Calculations on one impact of a neutral 15 eV Ar atom on unterminated amorphous Al2O3 (incident along the normal, aimed at a point 0.1 Å from the highest atom, which is O, on a line that passes 0.10 Å from O at the top and 1.49 Å from Al 0.5 Å below the top, slab at 0 K, depths below the host's highest atom, negative above it) with r²SCAN molecular dynamics (remark: the total energy wasn't well conserved; one trajectory, not a mean; a learned potential made the glass) yield a lattice kinetic energy of the slab at time 97.1 fs of 6.05 eV, a lattice kinetic energy of the slab at time 138.9 fs of 5.03 eV, a lattice kinetic energy of the slab at time 180.9 fs of 5.97 eV, a lattice kinetic energy of the slab at time 222.9 fs of 5.60 eV, a lattice kinetic energy of the slab at time 264.9 fs of 4.88 eV and a lattice kinetic energy of the slab at time 306.9 fs of 4.30 eV.
With r²SCAN molecular dynamics, we obtain for one impact of a neutral 15 eV Ar atom on Si(100)-(2×1), with one H on each dimer atom (incident along the normal, aimed at a point 0.1 Å from the middle of the widest gap between the top atoms, on a line that passes 1.91 Å from Si 1.2 Å below the top and 0.15 Å from Si 2.5 Å below the top, slab at 0 K, depths below the host's highest atom, negative above it) (remark: one trajectory, not a mean) a lattice kinetic energy of the slab at time 50.3 fs of 2.92 eV, a lattice kinetic energy of the slab at time 59.1 fs of 5.07 eV, a lattice kinetic energy of the slab at time 142.7 fs of 2.14 eV, a lattice kinetic energy of the slab at time 268.1 fs of 2.95 eV, a lattice kinetic energy of the slab at time 382.5 fs of 3.89 eV and a lattice kinetic energy of the slab at time 448.5 fs of 4.91 eV.
Calculations on one impact of a neutral 25 eV Ar atom on amorphous SiO2 bearing F, in a rearranged configuration (incident along the normal, aimed at a point 0.1 Å from the highest atom, which is F, on a line that passes 0.10 Å from F 0.8 Å above the top and 1.02 Å from Si 0.4 Å below the top, slab at 0 K, depths below the host's highest atom, negative above it) with r²SCAN molecular dynamics (remark: the total energy wasn't well conserved; one trajectory, not a mean; a learned potential made the glass) yield a lattice kinetic energy of the slab at time 109.3 fs of 11.48 eV, a lattice kinetic energy of the slab at time 309.9 fs of 5.95 eV, a lattice kinetic energy of the slab at time 513.9 fs of 3.72 eV, a lattice kinetic energy of the slab at time 708.9 fs of 2.26 eV and a lattice kinetic energy of the slab at time 945.9 fs of 1.37 eV.
With r²SCAN molecular dynamics, we obtain for one impact of a neutral 25 eV Xe atom on single-layer WSe2 nanosheet (incident along the normal, aimed at a point 0.1 Å from the highest W atom, on a line that passes 1.84 Å from Se at the top and 1.87 Å from Se at the top, slab at 0 K, depths below the host's highest atom, negative above it) (remark: one trajectory, not a mean) a lattice kinetic energy of the slab at time 77.9 fs of 7.34 eV, a lattice kinetic energy of the slab at time 119.1 fs of 6.57 eV, a lattice kinetic energy of the slab at time 161.1 fs of 4.48 eV, a lattice kinetic energy of the slab at time 196.7 fs of 10.74 eV, a lattice kinetic energy of the slab at time 250.8 fs of 11.09 eV and a lattice kinetic energy of the slab at time 276.9 fs of 11.12 eV.
Calculations on one impact of a neutral 50 eV Ar atom on fluorinated monoclinic HfO2(-111), with 18.3 F per nm² (incident along the normal, aimed at a point 0.1 Å from the highest atom, which is F, on a line that passes 0.08 Å from F 1.8 Å above the top and 0.69 Å from Hf at the top, slab at 0 K, depths below the host's highest atom, negative above it) with r²SCAN molecular dynamics (remark: one trajectory, not a mean) yield a lattice kinetic energy of the slab at time 63.2 fs of 32.36 eV, a lattice kinetic energy of the slab at time 104.9 fs of 9.32 eV, a lattice kinetic energy of the slab at time 145.1 fs of 9.09 eV, a lattice kinetic energy of the slab at time 187.1 fs of 7.84 eV, a lattice kinetic energy of the slab at time 229.1 fs of 7.73 eV and a lattice kinetic energy of the slab at time 523.1 fs of 4.19 eV.
Calculations on one impact of a neutral 25 eV Ar atom on initially bare TiN(100), after adding 8.4 O per nm² (incident along the normal, aimed at a point 0.1 Å from the highest Ti atom, on a line that passes 0.10 Å from Ti at the top and 1.90 Å from O 0.2 Å above the top, slab at 0 K, depths below the host's highest atom, negative above it) with r²SCAN molecular dynamics (remark: one trajectory, not a mean) yield a lattice kinetic energy of the slab at time 1.2 fs of 0.00 eV, a lattice kinetic energy of the slab at time 7.1 fs of 0.00 eV, a lattice kinetic energy of the slab at time 13 fs of 0.00 eV, a lattice kinetic energy of the slab at time 18.9 fs of 0.00 eV, a lattice kinetic energy of the slab at time 24.9 fs of 0.37 eV and a lattice kinetic energy of the slab at time 28.7 fs of 4.12 eV.